DFT results

We ran r²SCAN+rVV10 on TiRhGa [No. 194] and found that its density is 8.48 g/cm^3, its energy relative to competing phases is 22 meV per atom, its cohesive energy is 5.39 eV per atom and its Fermi-level density of states is 0.35 per eV per atom. When RbPbIBr2 [No. 127] is calculated with r²SCAN+rVV10, the density is 4.78 g/cm^3, the energy relative to competing phases is 41 meV per atom and the cohesive energy is 2.98 eV per atom. We ran r2SCAN meta-GGA on Cu2Al [No. 189] and found that its density is 6.83 g/cm^3, its energy relative to competing phases is 68 meV per atom, its cohesive energy is 3.96 eV per atom and its Fermi-level density of states is 0.22 per eV per atom. We ran r2SCAN meta-GGA on LiSrIrH6 [No. 216] and found that its density is 4.97 g/cm^3, its energy relative to competing phases is -5 meV per atom and its cohesive energy is 3.35 eV per atom. When Pb3Sb2Te6 [No. 166] is calculated with r²SCAN+rVV10, the density is 7.35 g/cm^3, the energy relative to competing phases is 11 meV per atom and the cohesive energy is 3.03 eV per atom. When YScIr [No. 62] is calculated with r2SCAN meta-GGA, the density is 8.21 g/cm^3, the energy relative to competing phases is -34 meV per atom, the cohesive energy is 5.94 eV per atom and the Fermi-level density of states is 0.78 per eV per atom. We ran r2SCAN meta-GGA on Li5BaCu4 [No. 183] and found that its density is 3.45 g/cm^3 and its cohesive energy is 2.55 eV per atom. When Pt3GeSi5 [No. 44] is calculated with r2SCAN meta-GGA, the density is 9.01 g/cm^3, the cohesive energy is 5.30 eV per atom and the Fermi-level density of states is 0.256 per eV per atom. We ran r²SCAN+rVV10 on RbKLuF5 [No. 12] and found that its density is 4.80 g/cm^3, its energy relative to competing phases is 26 meV per atom and its cohesive energy is 5.09 eV per atom. When NaBBr4 [No. 121] is calculated with r2SCAN meta-GGA, the density is 3.38 g/cm^3, the energy relative to competing phases is 28 meV per atom and the cohesive energy is 3.06 eV per atom. When BaPd3As2 [No. 191] is calculated with r2SCAN meta-GGA, the density is 8.25 g/cm^3, the energy relative to competing phases is 136 meV per atom, the cohesive energy is 3.98 eV per atom and the Fermi-level density of states is 0.49 per eV per atom. We ran r²SCAN+rVV10 on TlTaS3 [No. 62] and found that its density is 6.96 g/cm^3, its energy relative to competing phases is -36 meV per atom and its cohesive energy is 4.94 eV per atom. We ran r2SCAN meta-GGA on La2C2S [No. 12] and found that its density is 5.40 g/cm^3, its energy relative to competing phases is -65 meV per atom, its cohesive energy is 6.44 eV per atom and its Fermi-level density of states is 0.39 per eV per atom. When Sc3AsO6 [P-3] is calculated with r²SCAN+D4, the density is 3.94 g/cm^3 and the energy relative to competing phases is 44 meV per atom. When LaRuGe3 [No. 107] is calculated with GGA-PBEsol, the density is 7.82 g/cm^3 and the Fermi-level density of states is 0.40 per eV per atom. We ran optB86b-vdW on K3AgBr4 [Pm-3m] and found that its density is 3.55 g/cm^3 and its energy relative to competing phases is 64 meV per atom.